[DFT-r2SCAN] Ga₂Mg₃Ba (C2/m): shear modulus = 24 GPa, elastic modulus = 61 GPa
[RPBE] Ti₄ScN₅ (Immm): ΔE_H (RPBE) = 0.35 eV
[DFT-r2SCAN] KNdPdO3 (C2/m): shear modulus = 46 GPa, elastic modulus = 117 GPa
[DFT-r2SCAN] W₃Zr₂Si₄(301) surface (Pnma): surface energy γ = 2.14 J/m²
[DFT-r2SCAN] Zn₁₂Zr₁₂P (F4̄3m), NM calculation: formation enthalpy = -0.37 eV/atom
[revTPSS] CoFeP (Pnma): net magnetization = 0.67 Bohr magnetons per atom
[DFT-r2SCAN] Cd₂Mg₄N (I4₁/amd), elements: metals: minimum site-exchange energy of two unlike atoms = 1.09 eV
[r2SCAN+rVV10] Sn4SbTe3 (I4/mmm), (001) surface: surface energy γ = 0.38 J/m²
[DFT-r2SCAN] ScHf2Sb (Cmcm): shear modulus = 50 GPa, elastic modulus = 128 GPa
[r2SCANh] RhIn₅Lu₆O₁₈ (Cm): computed minimum direct band gap = 2.08 eV, crystal density = 8.37 g/cc, energy relative to competing phases = 78 meV per atom
[r2SCAN+U] W₂CuLi₂O₈ (P1̄): crystal density = 6.85 g/cc, energy relative to competing phases = -12 meV per atom
[DFT-HSE06] AgBi24Sb7Se48 (Cm): computed band gap = 0.00 eV